Compound, Space group, Functional, Calculated lowest direct band-gap energy E_dir [eV]
Rb2TaNbO6, Pmm2, PBE, 2.977